formula; symmetry; functional; result
Na2O2; P-62m; r²SCAN+rVV10; static dielectric constant 5
LiYS2; R-3m; r²SCAN+rVV10; "density 3.30 g/cm³; energy above competing phases -51 meV/atom; cohesive energy 5.17 eV/atom"
BaO3Si; Pnma; r²SCAN+rVV10; net magnetic moment 0.0 μB/atom
O3Sb2; Pnma; r²SCAN; "mean mass of the heavier carrier 0.97 mₑ; ratio of the heavier carrier's mean mass to the lighter one's 1.01"